DFT results

When I4/mmm In(001) on Cmce LaOS(111) is calculated with r²SCAN+rVV10 with HSE06 band edges (remark: this method failed a lab check: a barrier's change between two metals on one substrate), the electron barrier is 1.34 eV and the hole barrier is 1.17 eV. We ran r²SCAN+rVV10 on α-Ti3AlC2(0001) grown on orthorhombic AlGaN2(010) [wurtzite (10-10)], fit 4 (remark: this method failed a lab check: work of separation) and found that its work of separation is 3.39 J/m².